First-principles data

Within r2SCAN+rVV10, cubic Pt(111) on a hexagonal Tm(10-10) substrate, fit 3 is found to have a work of separation of 5.32 J/m², a shortest distance across of 2.56 Å and a contact potential of 2.30 eV.
Within r2SCAN+rVV10 with HSE06 band edges, the Co(0001)/Hf-terminated SrHfO₃(101) (orthorhombic perovskite type) interface is found to have an electron barrier of 2.81 eV.
Within r2SCAN+rVV10, Immm RbO(001) on Cc Cu2GeS3(010) is found to have a work of separation of 0.501 J/m², a shortest distance across of 3.20 Å and an interface dipole of -3.86 eV.
hexagonal Nb₅N₆(10-10) on a cubic Cu(110) substrate, fit 4 was studied in r2SCAN+rVV10, where its work of separation equals 3.03 J/m², its shortest distance across equals 1.97 Å and its contact potential equals -0.943 eV.
tetragonal GeO₂(100) on a rhombohedral Bi₂Te₂Se(0001) substrate was studied in r2SCAN+rVV10, where its work of separation equals 0.242 J/m², its shortest distance across equals 3.14 Å and its interface dipole equals 0.663 eV.
Within r2SCAN+rVV10 with HSE06 band edges, the Au(001)/WO₃(001) (monoclinic tungsten trioxide type) interface is found to have an electron barrier of 0.422 eV.
cubic Si(110) on a tetragonal NiF₂(110) substrate, fit 2 was studied in r2SCAN+rVV10, where its work of separation equals 1.50 J/m², its shortest distance across equals 1.75 Å and its interface dipole equals -0.622 eV.
P63/mmc CrSb(0001) on P63/mmc InSe(0001) was studied in r2SCAN+rVV10 with HSE06 band edges (remark: this method failed a lab check: a barrier's change between two metals on one substrate), where its electron barrier equals 0.779 eV and its hole barrier equals 0.343 eV.
Within r2SCAN+rVV10, tetragonal AlInP₂(100) [zincblende (110)] on a monoclinic As₂Te₃(201) substrate is found to have a work of separation of 0.292 J/m², a shortest distance across of 2.47 Å and an interface dipole of 0.486 eV.
hexagonal SrIn₂P₂(10-10) contacted by cubic LuMg(100) was studied in r2SCAN+rVV10 with HSE06 band edges (remark: this method failed a lab check: a barrier's change between two metals on one substrate), where its electron barrier equals 0.929 eV and its hole barrier equals 0.0735 eV.
orthorhombic CoB(110) on a cubic TaN(100) substrate, fit 2 was studied in r2SCAN+rVV10, where its work of separation equals 3.62 J/m², its shortest distance across equals 1.55 Å and its contact potential equals 2.12 eV.
Within r2SCAN+rVV10, Fm-3m Au(111) on P-62m Pt2Ge(10-10), fit 2 is found to have a work of separation of 2.46 J/m², a shortest distance across of 2.56 Å and a contact potential of 0.215 eV.
hexagonal TaS₂(0001) on a tetragonal Ba₃In₂O₆(001) substrate was studied in r2SCAN+rVV10 (remark: this method failed a lab check: work of separation), where its work of separation equals 0.507 J/m².
the Ba₀.₅Ca₀.₅ZrO₃/PbZrO₃ heterojunction, strained to PbZrO₃ (001) was studied in a dielectric-dependent hybrid + spin-orbit coupling, where its hole barrier from the first layer into the second equals -1.21 eV, its calculated first layer's gap equals 5.55 eV and its calculated second layer's gap equals 3.49 eV.
monoclinic SrBi₂O₄(100) on a cubic GaP(110) substrate was studied in r2SCAN+rVV10, where its work of separation equals 0.366 J/m², its shortest distance across equals 1.90 Å and its interface dipole equals -1.34 eV.
Within r2SCAN+rVV10, orthorhombic CuTe(001) on a TiO₂(110) (P4₂/mnm) substrate (remark: this method failed a lab check: work of separation) is found to have a work of separation of 0.310 J/m².